Calculated properties

ZrPt4Se8Te2 [P3m1], on the lattice of VPt4Se8Te2 | rVV10 | elastic stiffness coefficient c33: 56.77 GPa | elastic stiffness coefficient c44: 28.43 GPa | Poisson's ratio νH in the Hill approximation: 0.277
NiMoF6 [R-3] | HSE06 | elastic stiffness coefficient c33: 82.84 GPa | elastic stiffness coefficient c44: 39.99 GPa | maximum local spin moment: 1.804 μ_B | Poisson's ratio νH in the Hill approximation: 0.107 | speed of sound (longitudinal, polycrystalline): 3.801 km s⁻¹ | aggregate shear-wave velocity VS: 2.522 km s⁻¹